Experiment gives PtS (tetragonal, B17, P42/mmc) at ambient pressure an optical gap of 0.8 eV (polycrystal).
Q: What does HSE06 give for cooperite (PtS) (P = 9 GPa)?
A: The calculated smallest direct gap is 1.897 eV.

Q: What does r2SCAN give for Ca2SnSe3 (P-3m1)?
A: The volume is 26.9 Å³/atom.

Q: What does r2SCAN+D3(BJ) give for In4P2AsSb (P3m1) (remark: doubtful: it includes the strain energy of another functional's geometry)?
A: The energy of formation is -0.29 eV/atom.

Measurements on FeVO4 (P-1) find a formation enthalpy of -277.72 kcal/mol (298 K).
Task: estimate the r2SCAN+rVV10 result for FeVO4 (F222).
Answer: energy of formation -2.10 eV/atom

Task: estimate the PBEsol result for LiNa2CuO2 (I4/mmm).
Answer: static permittivity 8.6

Q: What does r2SCAN give for Hf2AuB2 (Cmmm)?
A: The density is 13.92 g/cm³, the mean distance to the nearest neighbour is 2.238 Å, the lattice constant a is 3.135 Å, the lattice constant b is 12.85 Å, the lattice constant c is 3.409 Å and the mean distance from the Hf site to its 6 nearest neighbours is 2.489 Å.

Task: estimate the SevenNet-0+D3(BJ) (machine-learned potential) result for ThCdNAs (R-3m) (uniaxial strain ε = +0.75% along [11-20]).
Answer: lowest optical phonon at the zone centre (negative if imaginary) 56.00 cm⁻¹

Q: What does HSE06 give for Fe5Ir (Cmmm)?
A: The lowest optical phonon at the zone centre (negative if imaginary) is 143.6 cm⁻¹.